Calculated properties

compound, case, method, remark, log₁₀ of the second-order rate constant (cm³ molecule⁻¹ s⁻¹) in the infinite-pressure limit at 100 °C, log₁₀ of the second-order rate constant (cm³ molecule⁻¹ s⁻¹) in the infinite-pressure limit at 200 °C, log₁₀ of the second-order rate constant (cm³ molecule⁻¹ s⁻¹) in the infinite-pressure limit at 300 °C, log₁₀ of the second-order rate constant (cm³ molecule⁻¹ s⁻¹) in the infinite-pressure limit at 400 °C
the gas-phase oxidative addition Ir(Me-amd)(CO)2 + H2O → IrH(Me-amd)(OH)(CO)2, "Me-amd: N,N'-dimethylacetamidinate", transition-state theory with Eckart tunneling on PBE0-D3(BJ)//ωB97X-D3(BJ), the same calculation in ωB97M-V missed its lab check on rates; may be far slower at low pressure, -34.7, -30.3, -27.4, -25.3